amorphous oxide of Ga and Zn in the atomic ratio 2:1, Zn atom (bonded to 4 O; 2.75 Å from the defect) at interstitial H (charge -1; as a hydroxyl; nearest metals Ga at 2.5 Å, Zn at 2.6 Å, Ga at 2.7 Å, Zn at 2.7 Å and Zn at 2.9 Å) by r2SCAN meta-GGA (remark: not checked against measurements; a learned potential made the glass; metals trap two of the electrons; includes a lasting rearrangement of the glass; without the cell's charged background, about 0.2 eV higher per unit of positive charge; with the core hole its sign may differ) -> initial-state Zn 1s binding energy relative to the average for zinc in the defect-free film 0.04 eV, initial-state Zn 1s core-level binding energy shift relative to the same atom in the defect-free structure -0.21 eV
near-interfacial In vacancy in the Al2O3/In0.5Ga0.5As(001) heterostructure (As-terminated substrate), 8.4 Å into In0.5Ga0.5As from interface 2, lower As-terminated (001) In0.5Ga0.5As against Al2O3, site bonded to 4 As by HSE06 hybrid DFT (remark: one site in one model; the defect moves or rebonds away from this site; not converged with the cell's size; this method missed its lab check) -> U_eff (q = +2) -0.51 eV, U_eff (q = +1) 0.91 eV
TiSi2 (titanium silicide) (space group Fddd), free-standing (111) nanofilm (thickness 0.87 nm), cell setting a shortest and c longest, 14 layers thick, Si termination top and bottom with the cut 0.28 Å above the next Si layer, ordered adsorbed F at 4.4 nm⁻² on the top side only, 300 K, current flowing along [10-1] by RPBE on rescaled r2SCAN geometries (remark: not checked against measurements) -> ballistic-limit G/W (chemical potential shift Δμ = -0.2 eV) 3.80 G₀/nm, ballistic-limit G/W (chemical potential shift Δμ = -0.1 eV) 3.88 G₀/nm, ballistic-limit G/W (chemical potential shift Δμ = +0.1 eV) 3.75 G₀/nm, ballistic-limit G/W (chemical potential shift Δμ = +0.2 eV) 3.48 G₀/nm
additional S atom in a-TiSi, no ZPVE, mean of per-cell values by PBEsol on rescaled r2SCAN geometries (remark: not checked against measurements; a site's energy may be too low, if the glass itself settled; a most stable site has a host atom moved to another place, and a lower one may have been missed; a learned potential made the glass) -> incorporation energy per atom at the most stable site (triplet S2 gas reference) -2.62 eV
3C-SiC, Re_Si defect, defect charge +1, spin moment 2 μ_B, phonon-electron scattering not included by PBEsol (partly with r2SCAN force constants) + T-matrix and Boltzmann transport (remark: the same calculation in r2SCAN missed its lab check on dopants that give free carriers; the defect's scattering is probably a little low; leaves out scattering by the defect's spin or reorientation) -> κ_L at room temperature with 1 × 10¹⁷ defects/cm³ 477 W m⁻¹ K⁻¹, 300 K lattice thermal conductivity at a defect density of 1E18 cm-3 446 W m⁻¹ K⁻¹, phononic thermal conductivity at room temperature with 1 × 10¹⁹ defects per cubic centimetre 344 W m⁻¹ K⁻¹, κ_L at room temperature with 1 × 10²⁰ defects/cm³ 157 W m⁻¹ K⁻¹
W2C (space group P-31m), N migration by the interstitial mechanism, at rest N takes a site of C and pushes that atom out by r2SCAN meta-GGA (remark: not checked against measurements; the lowest interstitial has a host atom off its site, which may take a high barrier to reach; in the undisturbed crystal it would dissolve less, bind to vacancies more strongly and perhaps move faster; reaching this path from the most stable site may cost more) -> activation barrier for 3D migration neglecting zero-point vibrational energy 2.01 eV, E_m (3D diffusion, with ZPE) 2.00 eV
P at the Σ9 (114)[1-10] symmetric tilt grain boundary in fcc Cu, substituting on the most compressed Cu site, one solute atom per 1.08 nm² by r2SCAN meta-GGA (remark: this method missed its lab check) -> ΔE_seg (bulk Cu substitutional reference, negative = exothermic segregation) -0.25 eV
WF6/W2N(001) (clean surface, tetragonal β-Mo2N-type phase), non-dissociative adsorption, θ = 0.68 nm⁻² by r2SCAN+rVV10 (remark: this method missed its lab check; partly dissociated, with a bond stretched by over 18%; the surface is metastable, as it has a lower form) -> energy of adsorption, negative when adsorption is favorable -4.14 eV
AlF3 adsorbed on Pt(111) by rev-vdW-DF2 (remark: this method missed its lab check) -> E_ad (negative = bound) -1.00 eV, E_form (ref. Al(s), HF(g), H2(g)) -4.72 eV
amorphous In-Ga-Zn oxide (In:Ga:Zn = 2:1:2), O atom (bonded to 1 In, 1 Ga and 1 Zn at 1.82 to 2.17 Å), defect-free, quenched sample 5 by r2SCAN with semicore states (remark: such values missed their lab check; a learned potential made the glass) -> NQCC C_Q for ¹⁷O 5.28 MHz
Mo(110), with half a layer of O in threefold hollows (2×1), band of the bend of SH bonded to three Mo (the higher in wavenumber of 2 such; one mode per cell) at the reacting site after the step H2S → SH* + H* (H2S dissociates at a bond to H), 1.1 nm² cell by rev-vdW-DF2 (remark: such values missed their lab check in r2SCAN+rVV10; the product may have lower forms) -> ν̃_harm 569 cm⁻¹
AlN(0001) with every top Al capped, three quarters by NH2 and one quarter by NH3, recoil ejection of NH3 from the surface, T = 0 K, supercell area 1.00 nm², one trajectory following a 2.618 eV outward normal recoil of the whole NH3 species, with its N atom 0.61 Å deeper than the topmost atom and 1 N–Al bond to the surface by r2SCAN molecular dynamics (remark: may be off, as the trajectory didn't conserve energy well) -> force pulling the NH3 fragment back toward the surface at 10.3 fs 1.98 eV/Å, force pulling the NH3 fragment back toward the surface at 23.8 fs 1.31 eV/Å, force pulling the NH3 fragment back toward the surface at 40.3 fs 0.54 eV/Å, force pulling the NH3 fragment back toward the surface at 64.3 fs 0.16 eV/Å, force pulling the NH3 fragment back toward the surface at 89.8 fs 0.16 eV/Å, force pulling the NH3 fragment back toward the surface at 119.8 fs 0.10 eV/Å